DFT results

w-AlN, complex of a vacant Al site and Zn at the Al position, charge 0, spin 1, about Cs symmetry, nucleus: Al with 4 N at 1.85 to 1.90 Å, 4.66 Å from the atom with the most spin, mean of 2 alike by DD-PBE0 on HSE06 geometries (remark: the ground state is unsure; may be spin-contaminated; the isotropic part lacks core polarization) → ²⁷Al isotropic hyperfine coupling constant 14.5 MHz, ²⁷Al anisotropic hyperfine constant b (A∥ = a + 2b) -0.76 MHz
α-Al₂O₃ (space group No. 167), Ag at the Al position, charge -1, spin 1/2, about C1 symmetry, nucleus: Al with 6 O at 1.82 to 2.01 Å, 2.83 Å from the atom with the most spin by PBEsol on HSE06 geometries (remark: the isotropic part lacks core polarization) → ²⁷Al isotropic hyperfine coupling constant -5.16 MHz, ²⁷Al anisotropic hyperfine constant b (A∥ = a + 2b) 0.46 MHz